{"formula": "(11-20) Hf₄C₃ surface", "sg": "R-3m", "case": "slab thickness = 8.2 Å", "xc": "r2SCAN+SOC", "density of states within about 0.2 eV of the Fermi level [states/eV per atom]": 0.418}
{"formula": "(110) AlCoFe₄ surface", "sg": "P4/mmm", "case": "slab thickness = 7.9 Å", "xc": "DFT-HSE06", "density of states within about 0.2 eV of the Fermi level [states/eV per atom]": 0.292, "spin polarisation near the Fermi level [%]": -4.27, "largest spin moment on one atom [μB]": 3.259}